## Ag2CdPbTe4 in Fmm2
r2SCAN meta-GGA results
lattice parameter a: 9.249 angstrom
lattice constant b: 9.241 angstrom
c-axis length: 13.02 angstrom
mass density: 6.242 g/cm³
mean distance to the closest neighbouring atom: 2.799 angstrom
average distance from Pb to its 4 nearest neighbors: 2.917 angstrom

## Nb11Ta (001) surface in Immm, 9.8 Å thin film
DFT (PBEsol) results
electron work function: 3.66 eV

## Zr2PdGa in P4/mmm
OFR2 results
density of states N(E) averaged over approximately EF ± 0.2 eV: 0.712 states/eV per atom

## CoLaPdSb2 (110) surface in P4/nmm, 9.0 Å thin film
DFT (PBEsol) results
electron work function: 4.13 eV

## B1 HK
PBE0@PBE results
computed maximum bandgap in the neighbourhood of the Fermi energy: 5.229 eV
computed HOMO-LUMO gap: 5.229 eV

## Mg2Pt9Ru in P4/mmm, Co dopant on a Ru site (Co_Ru), on 1 of 4 sublattice sites
r2SCAN meta-GGA results
remark: doubtful: the cells may be in different spin or electronic states, so their differences needn't come from the stated change
ΔE_sub: -1.41 eV

## Cs2CO3 in P21/c, P substituting for O (site 1 of 3), 1 in 12
DD-r²SCANH results
remark: doubtful
computed maximum bandgap in the neighbourhood of the Fermi energy: 4.113 eV

## In2Pd3Zn (110) surface in P4/mmm, 11.2 Å thin film
r2SCAN meta-GGA results
computed electronic band gap: 0.00 eV

## AsBaSc (101) surface in P4/nmm, 4.0 Å thin film
optB88-vdW results
density of states N(E) averaged over approximately EF ± 0.2 eV: 1.612 states/eV per atom

## ReSSe3W in Pmn21, two-dimensional crystal, 1 monolayer
r²SCAN+D3(BJ) results
remark: doubtful: the cells may differ in a second way, such as a distortion that only some of them made, so their differences needn't come from the stated change
cleavage energy Ecl: 0.47 J/m^2

## Sc5GaN6 in C2/m
r2SCAN meta-GGA results
direction-averaged hole mass mh (harmonic mean): 0.409 m0

## MgNi2O5 in C2221, neutral Mg self-interstitial (Mg_i), 32-atom simulation cell, with respect to the elemental phases
r²SCAN+rVV10 results
formation energy: -4.22 eV

## Al6Ge2Rh (10-10) surface in P-62m, 11.6 Å thin film
DFT-LDA results
remark: doubtful: it includes the strain energy of another functional's geometry
surface formation energy: 0.93 J/m^2

## MoRuTaTi in F-43m
r2SCAN meta-GGA results
lattice parameter a: 6.289 angstrom

## orthorhombic Cl3CsPb in Pnma
MVS results
computed maximum bandgap in the neighbourhood of the Fermi energy: 2.858 eV
computed HOMO-LUMO gap: 2.858 eV

## Al8Mo2Nb (100) surface in C2/m, 13.6 Å thin film
HSE06 hybrid DFT results
density of states N(E) averaged over approximately EF ± 0.2 eV: 0.176 states/eV per atom

## BaF6Os in R-3
r²SCAN+D3(BJ)-ATM results
maximum local spin moment: 1.211 μB

## In2Ti3 (10-11) surface in R-3m, 7.8 Å thin film
MACE-MPA-0 (machine-learned potential) results
surface formation energy: 1.26 J/m^2

## CaRuSn (100) surface in P4/nmm, 6.8 Å thin film
DFT (PBEsol) results
surface formation energy: 1.23 J/m^2

## In3AlSb4 in P3m1, neutral In-on-Al antisite, 32-atom cell, from the pure elements
PET-OMat-S (machine-learned potential) results
formation energy: -0.05 eV

## Br5ClCsLiTe in P1
DFT (PBEsol) results
computed electronic band gap: 2.65 eV

## CoCuSn6 (10-10) surface in R-3, 7.0 Å thin film
DFT (PBEsol) results
mean distance to the closest neighbouring atom: 2.576 angstrom
z_max − z_min of the slab's atomic positions: 6.276 angstrom
shortest interatomic distance: 2.495 angstrom

## BeN2OSr3 (110) surface in P4/mmm, 10.6 Å thin film
DFT (PBEsol) results
ionization potential: 2.84 eV

## Ag2AlTe3 in Cc
r2SCAN meta-GGA results
volume per atom: 30.9 A^3/atom

## HfPt2Se8Sn in P2/m, Cr dopant on a Pt site (Cr_Pt) (site 2 of 2), on 1 of 4 sublattice sites
DFT-LDA results
remark: doubtful: the moment doesn't fit the electron count, so bands are partly filled on this k-mesh
M_tot per cell: 2.54 μB
maximum local spin moment: 2.651 μB

## Mo3V5 in P4/mmm
r2SCAN meta-GGA results
volume per atom: 14.0 A^3/atom

## Ti2Pt2Pd in P4/mbm, (100) surface, 7.3 Å film
HSE06 hybrid DFT results
electron work function: 4.41 eV

## As6Sc5Ti (010) surface in C2/m, 17.0 Å thin film
BEEF-vdW results
remark: doubtful: it includes the strain energy of another functional's geometry
surface formation energy: 1.30 J/m^2

## Ta4Nb2VC7 in R3m
PET-MAD-S 1.6 (machine-learned potential) results
elastic modulus C44: 197.6 GPa
VRH Poisson's ratio: 0.251

## GePb4Se5 (110) surface in I4, 13.4 Å thin film
r2SCAN meta-GGA results
mean distance to the closest neighbouring atom: 2.762 angstrom
z_max − z_min of the slab's atomic positions: 11.96 angstrom
shortest interatomic distance: 2.527 angstrom

## AgNiS4 in P2/c, neutral Ni on the Ag site (Ni_Ag), 24-atom simulation cell, with respect to the elemental phases
BEEF-vdW results
remark: doubtful: it includes the strain energy of another functional's geometry
formation energy: -0.17 eV

## Bi2GeO5 in Cm, N dopant on an O site (N_O) (site 3 of 4), on 1 of 20 sublattice sites
AM05 results
computed maximum bandgap in the neighbourhood of the Fermi energy: 1.539 eV
computed HOMO-LUMO gap: 0.160 eV
measured: Bi2GeO5 (orthorhombic, Cmc21): optical gap = 3.35 eV (powder, nanostructure, from absorption edge near 370 nm, nanosheet microflowers, UV-vis diffuse reflectance)